First-principles data

gas-phase reaction Ru(CO)5 → Ru(CO)4 + CO
functional: CCSD(T)//PBE0-D3(BJ)
bond dissociation enthalpy, ΔH_298: 125.1 kJ mol⁻¹

a-Ga-Zn-O (cation ratio Ga:Zn = 1:2), O atom (bonded to 4 Zn; 3.99 Å from the defect) at interstitial H (charge +1; as a hydroxyl; nearest metals Zn at 2.5 Å, Zn at 2.5 Å, Zn at 2.5 Å, Zn at 2.9 Å and Ga at 2.9 Å)
functional: r2SCAN meta-GGA
remark: not checked against measurements; a learned potential made the glass; without the cell's charged background, about 0.2 eV higher per unit of positive charge; with the core hole its sign may differ
O 1s binding energy shift in the initial-state approximation, relative to the O mean in the pristine film: -0.19 eV
initial-state ΔBE(O 1s) vs. the same atom without the defect: 0.25 eV

the reaction Al(CH3)F2* → Al(CH3)F* + F* on Mo(321)
functional: rev-vdW-DF2
remark: this method puts whole depositions too far uphill
reaction energy with each species adsorbed separately: -0.23 eV

Si–Ge bond cleavage in SiH(GeH3)(OH)-GeH3 (a cluster model of SiGe) by HF in aqueous solution, explicit solvation by 3 further H2O, 1 mol dm⁻³ etchant, by an associative mechanism
functional: ωB97M-V/C-PCM//B3LYP-D4
remark: this method missed its lab check
G(reactant complex) − G(separated reactants) at 25 °C: 26.4 kJ mol⁻¹
ΔG‡(TS1) relative to separated reactants (Si–F formation + 2 H transfers, 25 °C): 61.4 kJ mol⁻¹
G_rel of the 1st intermediate (adduct, T = 25 °C, referenced to separated reactants): 63.1 kJ mol⁻¹
ΔG(isolated reactants → transition state 2) for cleavage of the Si–Ge bond at 25 °C: 79.8 kJ mol⁻¹
free energy of intermediate 2, with the bond cleaved and a new group on the centre, relative to the isolated reactants at 25 °C: 60.1 kJ mol⁻¹
Gibbs free energy of the product complex relative to the separated reactants at 25 °C: -77.9 kJ mol⁻¹

a-In-Ga-O (cation ratio In:Ga = 1:1), O atom (bonded to 2 In and 2 Ga; 3.60 Å from the defect) at an O vacancy (charge +2; the missing O was bonded to 1 In and 2 Ga; nearest metals Ga at 1.8 Å, In at 2.3 Å, Ga at 2.7 Å, Ga at 2.8 Å and In at 3.2 Å)
functional: LAK on r²SCAN geometries
remark: such values missed their lab check; a learned potential made the glass; includes a lasting rearrangement of the glass
¹⁷O quadrupole coupling C_Q (eQV_zz/h): 2.36 MHz

quartz (silica) (P3221), phosphorus–carbon complex (PSi–CSi), charge +1, C1 symmetry, local vibrational mode: the 2nd highest of 4
functional: r2SCAN meta-GGA
remark: its lab check passed, but had no case like this
harmonic frequency: 1505 cm^-1
harmonic vibrational wavenumber after ¹²C → ¹³C isotopic substitution of the defect's C: 1466 cm^-1

polar orthorhombic (Pca21) ZrO2 with Ca on 3.12% of the cation sites and compensating vacancies on 1.56% of the O sites, (001) film at -1% biaxial strain, one quasi-random Zr31CaO63 cell, lowest unconstrained path found for polarization reversal in 32 formula units
functional: DFT-LDA
remark: not checked against measurements
activation barrier for ferroelectric switching: 19.5 meV per formula unit

diamond (carbon), substitutional arsenic dopant (AsC), charge 0, spin 1/2, about C3v symmetry, nucleus: C with 4 C at 1.54 Å, 4.64 Å from the atom with the most spin, mean of 3 alike
functional: PBEsol on HSE06 geometries
remark: the cell is far too small for this state
¹³C Fermi contact term a: 32.7 MHz
¹³C anisotropic hyperfine parameter b (A∥ = a + 2b): 0.20 MHz
Voronoi spin population of the atom: 0.006 electrons

gaseous MgMe, name: methylmagnesium
functional: binary-encounter-Bethe (BEB) theory on Hartree-Fock orbitals with an ωB97M-V threshold
remark: not checked against measurements
peak total electron-impact ionisation cross-section: 7.15 Å²
position of the maximum in the electron ionisation cross-section: 50 eV

amorphous In-Ga-Zn oxide (In:Ga:Zn = 4:1:1), In atom (bonded to 5 O; to 6 O without the defect; 2.56 Å from the defect) at an O vacancy holding one H (charge -1; as H on metal; the missing O was bonded to 3 In and 1 Ga; nearest metals In at 2.2 Å, In at 2.2 Å, Ga at 2.6 Å, In at 2.9 Å and In at 3.0 Å)
functional: r2SCAN meta-GGA
remark: not checked against measurements; a learned potential made the glass; metals trap two of the electrons, and in HSE06 such forms are almost never as stable as charge +1; includes a lasting rearrangement of the glass; without the cell's charged background, about 0.2 eV higher per unit of positive charge; with the core hole its sign may differ
In 1s binding energy shift in the initial-state approximation, relative to the In mean in the pristine film: 0.27 eV
initial-state ΔBE(In 1s) vs. the same atom without the defect: 0.08 eV

non-crystalline In–Ga–Zn oxide with [In]:[Ga]:[Zn] = 4:2:3, Zn atom (bonded to 4 O; 3.42 Å from the defect) at an O vacancy holding one H (charge -1; as H on metal; the missing O was bonded to 2 In and 2 Ga; nearest metals In at 1.5 Å, Zn at 1.7 Å, In at 2.3 Å, Ga at 2.8 Å and Ga at 3.7 Å)
functional: r2SCAN meta-GGA
remark: such values missed their lab check; a learned potential made the glass; metals trap two of the electrons, and in HSE06 such forms are almost never as stable as charge +1
⁶⁷Zn C_Q: -25.2 MHz
EFG asymmetry parameter η: 0.28

monoclinic hafnium oxide, fluorine–carbon complex (FO–CO), charge +2, spin 1/2, on the O site with 3 Hf at a mean 2.08 Å and the O site with 3 Hf at a mean 2.08 Å, about C1 symmetry, nucleus: O with 3 Hf at 2.05 to 2.13 Å, 2.77 Å from the atom with the most spin
functional: DD-PBE0 on HSE06 geometries
remark: the sign means little, as η is near 1
nuclear quadrupole coupling constant of ¹⁷O: 0.71 MHz

the reaction iPr-amd* + CH3OH* → HiPr-amd* + CH3O* on Co(0001), HiPr-amd: N,N'-diisopropylacetamidine, iPr-amd: N,N'-diisopropylacetamidinate
functional: optB88-vdW//rev-vdW-DF2
remark: not checked against measurements
reaction energy with each species adsorbed separately: -0.40 eV

Cu at the Rh(111)/3C-SiC(111) coincidence interface with Si-terminated SiC, one solute per 0.75 nm² of interface, lattice-matched at 4:3 surface cells with a 30° twist, mismatch strain of 0.7% and 0.7% taken up by SiC
functional: RPBE
remark: the same calculation in r2SCAN missed its lab check; an idealized interface, with no sites tried inside the SiC; the conductor would break within itself first
Rice-Wang change in work of separation per solute atom, solute on the Rh fracture surface (negative if embrittling): -0.17 eV

low-density amorphous InGaZnO4 (5.24 g/cm³), O atom (bonded to 3 Ga; to 3 Ga and 1 Zn without the defect; 3.61 Å from the defect) at an O vacancy (charge +2; the missing O was bonded to 2 In and 2 Zn; nearest metals In at 2.4 Å, Zn at 2.4 Å, Zn at 2.5 Å, In at 2.7 Å and Ga at 3.4 Å)
functional: r2SCAN meta-GGA
remark: such values missed their lab check; a learned potential made the glass
¹⁷O quadrupole coupling C_Q (eQV_zz/h): -3.56 MHz
EFG asymmetry parameter η: 0.69

amorphous In-Ga-Zn oxide (In:Ga:Zn = 2:2:1), O atom (bonded to 1 In, 1 Ga and 2 Zn; 3.76 Å from the defect) at interstitial H (charge +1; as a hydroxyl; nearest metals In at 2.6 Å, In at 2.8 Å, In at 2.9 Å, In at 3.0 Å and Ga at 3.1 Å)
functional: r2SCAN meta-GGA
remark: not checked against measurements; a learned potential made the glass; without the cell's charged background, about 0.2 eV higher per unit of positive charge; with the core hole its sign may differ
O 1s binding energy shift in the initial-state approximation, relative to the O mean in the pristine film: -0.02 eV
initial-state ΔBE(O 1s) vs. the same atom without the defect: 0.05 eV